Mo6Se7 in P1 | r2SCAN | shear modulus 18 GPa | Young's modulus 45 GPa
AgSbO3 in Pnn2 | r2SCANh | net magnetic moment 0.00 μB per atom
HfMoO5 in C2/c | r2SCAN | formation energy -2.75 eV per atom
CsTaMo3Se6S2 in P-6m2 | r2SCAN+rVV10 | formation energy -0.98 eV per atom
Hf3Zr3O10Se2 in Pc | HSE06 | calculated band gap 2.40 eV
CoPdPt2 in P4/mmm | r2SCAN | density 16.23 g/cm³ | energy above competing phases -7 meV/atom | cohesive energy 5.18 eV/atom | states at Fermi level 0.81 per eV per atom
GeAsS3Cl in P-3 | HSE06+D3 | calculated least direct gap 3.42 eV | calculated band gap with spin-orbit coupling 3.36 eV | density 3.15 g/cm³ | energy above competing phases 24 meV/atom
Sc5Pd9ZnSn4 in I-4 | r2SCAN | calculated band gap 0.00 eV
MgTe2O5 in Pbcn | r2SCAN | calculated least direct gap 2.74 eV
AlGeAsO6 in P312 | r2SCAN+rVV10 | volume 9.0 Å³ per atom
La5NSe4 in P-1, (1-10) surface | r2SCAN | work function 2.43 eV
AlSi4C4N in R3m | the study of doping limits (r2SCAN+rVV10, against HSE06's band edges) | p-type doping limit above the valence-band top 0.63 eV | n-type doping limit below the conduction-band bottom -0.03 eV | higher doping limit 0.63 eV
Lu2VSi3 in P6_3/mmc | r2SCAN | volume 17.0 Å³ per atom
Co6GeSi in P4/mmm | r2SCAN | largest atomic moment 1.98 μB | magnetisation 1.18 T | size of the spin polarisation at Fermi level 29 % | lead of parallel spins over the best other order 130 meV per magnetic atom
Mg4TeSe3 in Pm-3m | r2SCAN+rVV10 | shear modulus 43 GPa | Young's modulus 106 GPa
ZnAlP3 in Pnn2 | r2SCAN | formation energy -0.40 eV per atom
Cu2ZnGeO4 in I-42d | HSE06 | formation energy -1.18 eV per atom
NaCaCuSi in Pmn21, (100) surface | r2SCAN | ionization potential 2.31 eV
K2TiTe3 in C2/m | HSE06 | calculated least direct gap 1.45 eV | calculated band gap with spin-orbit coupling 1.17 eV
Ge4TeSe3 in R-3m | r2SCAN+rVV10 | net magnetic moment 0.00 μB per atom
KTh2(PO4)3 in R-3c, (10-14) surface | r2SCAN (remark: perhaps lowered by a distortion) | surface energy 0.73 J/m²
Be3WN4 in Pmn21 | G0W0 with spin-orbit coupling | calculated band gap 4.40 eV
Ti2ZnAl in P4/mmm | PBEsol | bulk modulus 122 GPa
Zn6SiCl16 in I-43m | r2SCAN | shear modulus 6 GPa | Young's modulus 16 GPa